According to hybrid DFT (HSE06), the (F_O–S_O) defect complex in alpha-quartz silica (#154) (ground-state structure at each charge state q) (remark: not checked against measurements) has a lowest principal value of the elastic dipole tensor for q = -1, E_F = E_VBM (positive = expansive) of -5.3 eV, a second-largest principal value of the elastic dipole tensor P_ij at q = -1 with the Fermi level at the valence band edge (positive sign for expansion) of 1.9 eV and a largest elastic dipole eigenvalue at charge -1, Fermi energy at the valence-band maximum (positive if the lattice expands) of 12.1 eV.
According to DD-r2SCAN, the (Cl_O–Hf_Al) defect complex in α-alumina (#167) (ground-state structure at each charge state q) (remark: the pair may not be bound; not checked against measurements) has a lowest principal value of the elastic dipole tensor for q = +2, E_F = E_VBM (positive = expansive) of 27.0 eV, a second-largest principal value of the elastic dipole tensor P_ij at q = +2 with the Fermi level at the valence band edge (positive sign for expansion) of 34.8 eV and a largest elastic dipole eigenvalue at charge +2, Fermi energy at the valence-band maximum (positive if the lattice expands) of 46.7 eV.